DFT results

[r²SCAN+rVV10] single-layer α-In2Se3-structured In2Se2Te with atomic planes Se/In/Te/In/Se from the bottom up, in a form that is polar, but stacked as AbBaC, on its own relaxed lattice (remark: not checked against measurements): relative energy (polar phase set to zero) = 2.29 meV per 5-atom cell